{"formula": "Fe6Be27B4", "sg": "R-3m", "xc": "r²SCAN", "V/N [A^3/atom]": 7.8}
{"formula": "Sc₄AlN₅", "sg": "Pmn2₁", "xc": "r²SCAN", "V/N [A^3/atom]": 11.2}